At the transition-state theory on r2SCAN+rVV10 level, the reaction Ru(acac)3 → C15H20O6Ru* + H* (by C-H scission; Ru(acac)3 = tris(acetylacetonato)ruthenium) on clean Ru(0001) (1.57 nm² supercell, gas pressure 10 Pa) (remark: this method missed its lab check on sticking probabilities; crowded by its periodic images; the adsorbed molecule has a nearly broken bond) shows a Arrhenius activation energy of the reaction from the adsorbed state (250 °C) of 1.15 eV, a log10 of the prefactor of the reaction from the adsorbed state in s⁻¹ (250 °C) of 12.4 and a log10 of the rate constant of the reaction from the adsorbed state in s⁻¹ (250 °C) of 1.3. At the transition-state theory on rev-vdW-DF2//r2SCAN+rVV10 level, the reaction [C7H5O2]* + HfCl4 → Cl* + [C7H5O2]HfCl3* at a full inhibitor layer of benzoic acid (bound by PhCOOH → C7H5O2* + ½ H2; 5.4 per nm²), less one molecule per cell, on clean Cu(111) (1.48 nm² supercell, gas pressure 10 Pa) (remark: not checked against measurements; from a constrained structure, not a true saddle; the top may be a constrained point on the way into the layer; with estimated vibrations) shows a Arrhenius activation energy of the reaction from the adsorbed state (250 °C) of 1.23 eV, a log10 of the rate constant of the reaction from the adsorbed state in s⁻¹ (250 °C) of 1.2, a log10 of the reverse rate constant in s⁻¹ (250 °C) of -3.4 and a log10 of the reaction probability per collision (250 °C) of -13.4.